Simulation summary

Crystal & Symmetry & System & Functional & Remark & Full width at half maximum of the emission band at 0 K for hole capture at charge -2 [eV] \\
\hline
monoclinic HfO₂ & P2₁/c, No. 14 & Hᵢ-N_O complex, oxygen site having 4 hafnium neighbours, mean distance 2.20 Å, excess of spin-up over spin-down worth 1 μB at charge -1 and 0 μB at charge -2, charge -1 relaxed to a metastable form & HISS & one charge is never the lowest (negative U); the pair isn't bound at some charges; one vibration describes it poorly; the host also self-traps holes; such values missed their lab check & 0.59 \\